Calculated properties

Calculations on a neutral Os atom interacting with a neutral Ir atom in vacuum (lowest electronic state found, relative to the separate atoms) with scalar-relativistic CCSD(T) (remark: not checked against measurements; lacks spin-orbit coupling, which matters here; less sure, as one determinant describes the pair poorly) yield an interaction energy (2 Å apart) of -2.664 eV.